Computed values

The band of the antisymmetric deformation of CH3 bonded to Si (mixed with the umbrella of CH3 bonded to N; 4 modes per cell) at the reacting site after the step SiMe2(NMe2)2 → SiMe2(NMe2)* + NMe2* on adsorbate-free (-111) face of monoclinic-phase HfO2 (1.3 nm² supercell) was studied in r2SCAN+rVV10 (remark: such values missed their lab check in r2SCAN+rVV10; the product may have lower forms), where its harmonic wavenumber (intensity-weighted mean) equals 1442 cm-1 and its harmonic wavenumber with D in place of H equals 1040 cm-1.
Within DFT-PBEsol, the band of the O-H stretch of hydrogen-bonded OH bonded to Ge (the higher in wavenumber of 2 such; one mode per cell) at the reacting site before the step Ge-O-H* + Hf(NMe2)4 → Ge-O-Hf(NMe2)3* + HNMe2 (earlier: GeCl4 binds at O-H and loses Cl as HCl, then H2O replaces the grafted group's Cl with OH, releasing HCl (three times)) on (101)-oriented alpha-cristobalite SiO2 with 4.9 Q3 Si-OH surface sites per nm² (1.6 nm² supercell) (remark: such values missed their lab check in r2SCAN+rVV10) is found to have a harmonic wavenumber of 3275 cm-1.